HSE predicts that Ge4Sn3Si3C6 [No. 8] (remark: doubtful: it includes the strain energy of another functional's geometry) has an energy of formation of 0.53 eV/atom.
HSE predicts that NbV3Ta3 [No. 148] (remark: doubtful: it relaxed to a cell whose proportions differ from the given one's by over 8%) has an energy of formation of 0.03 eV/atom.
PET-OMAD-S (machine-learned potential) gives CuLiHPS4 [No. 1] an energy of formation of -0.48 eV/atom.
PET-MAD-S 1.6+D3(BJ) (machine-learned potential) predicts that Mo2SSeTe2 [No. 8] has an energy of formation of -0.60 eV/atom.
r²SCAN predicts that Sn2Pd4Ca [No. 140] has an energy of formation of -0.68 eV/atom.
r2SCAN+SOC gives BaPtAuBi2 [P21/m] (remark: doubtful: it includes the strain energy of another functional's geometry) an energy of formation of -0.61 eV/atom.
PET-OMat-S+D3(BJ) (machine-learned potential) gives Cu2SiS3 [Imm2] an energy of formation of -0.51 eV/atom.
PET-OMAD-S (machine-learned potential) gives Au3Ba2 [No. 63] an energy of formation of -0.64 eV/atom.
r²SCAN predicts that Au4KRbCs6P4 [No. 8] has an energy of formation of -0.58 eV/atom.
GGA-PBEsol gives YAlO2S [P4mm] an energy of formation of -2.86 eV/atom.
HSE predicts that YScO3 (yttrium scandate) [No. 31] has an energy of formation of -3.56 eV/atom.
r2SCAN+rVV10 gives AlFeCu2O4 [No. 164] (remark: doubtful: it includes the strain energy of another functional's geometry) an energy of formation of -1.76 eV/atom.
GGA-PBEsol gives Ag3Cu3Ti4 [No. 38] (remark: not the ground state) an energy of formation of 0.03 eV/atom.
r2SCAN+D3(BJ) gives Sn3Nb2S6Se4 [No. 8] an energy of formation of -0.73 eV/atom.
r²SCAN gives Au5Pt5Ba2 [No. 47] an energy of formation of -0.57 eV/atom.
r2SCAN+rVV10 predicts that Ni2Fe3 [No. 53] (remark: doubtful: it includes the strain energy of another functional's geometry) has an energy of formation of -0.01 eV/atom.